DFT results

Sc4Co2Pd in R-3m / r²SCAN / C11 137 GPa / C12 54.6 GPa / C13 61.4 GPa / C33 120 GPa / C44 55.8 GPa / C14 19.8 GPa
C12H22O4Pb in P-1 / r²SCAN+rVV10 / C11 16.3 GPa / C12 9.7 GPa / C13 8.4 GPa / C22 26.6 GPa / C23 5.9 GPa / C33 41.5 GPa
Pb2Ti4O9F2 in C2/m / r²SCAN / C46 3.7 GPa
intermetallic La5Ag4 in C2/m / r²SCAN / C46 -0.1 GPa
strontium ruthenium antimonide (SrRu2Sb2) in I4/mmm / r²SCAN / C11 174 GPa / C12 69.1 GPa / C13 53.5 GPa / C33 108 GPa / C44 41.0 GPa / C66 68.9 GPa
strontium aluminum antimonide (Sr3Al2Sb4) in C2/c / r²SCAN+rVV10 / C44 19.7 GPa / C55 20.0 GPa / C66 24.2 GPa / C15 -0.6 GPa / C25 2.9 GPa / C35 -8.0 GPa
barium phosphide (BaP2) in P21/c / r²SCAN+rVV10 / C44 19.1 GPa / C55 24.3 GPa / C66 27.7 GPa / C15 4.7 GPa / C25 -1.0 GPa / C35 -7.9 GPa
ScIrGe in Pnma / r²SCAN / C44 87.0 GPa / C55 86.4 GPa / C66 84.2 GPa
magnesium zirconium nitride (MgZr4N5) in I4/m / r²SCAN / C11 478 GPa / C12 126 GPa / C13 115 GPa / C33 522 GPa / C44 152 GPa / C66 165 GPa
intermetallic TiPd3Au2 in Cmmm / r²SCAN / C11 230 GPa / C12 137 GPa / C13 157 GPa / C22 238 GPa / C23 148 GPa / C33 243 GPa
CsCl-type TiRu / r²SCAN / C11 455 GPa / C12 119 GPa / C44 93.5 GPa
Y3Te2Se in C2/m / r²SCAN+rVV10 / C46 28.6 GPa
LaYSe3 in Pnma / r²SCAN+rVV10 / C11 93.3 GPa / C12 54.5 GPa / C13 56.1 GPa / C22 132 GPa / C23 50.5 GPa / C33 96.0 GPa
thallium thulium sulfide (TlTmS2) in R-3m / r²SCAN+rVV10 / C11 102 GPa / C12 28.0 GPa / C13 34.7 GPa / C33 99.1 GPa / C44 31.8 GPa / C14 12.3 GPa
calcium lanthanum ruthenium germanide (CaLaRu2Ge2) in P4mm / r²SCAN / C11 172 GPa / C12 62.6 GPa / C13 41.4 GPa / C33 87.6 GPa / C44 29.5 GPa / C66 80.5 GPa
Tl2Sn2Si2O7 in P-3m1 / r²SCAN / C11 132 GPa / C12 55.7 GPa / C13 21.3 GPa / C33 53.0 GPa / C44 13.7 GPa / C14 -2.1 GPa